Compound  Symmetry  Functional  Remark  ΔE_mix vs. P-4m2 SiGeC₂ and P-4m2 SnGeC₂ [meV per atom]
Sn₃SiGe₄C₈  Fmm2  N12-SX  doubtful: it includes the strain energy of another functional's geometry  7.053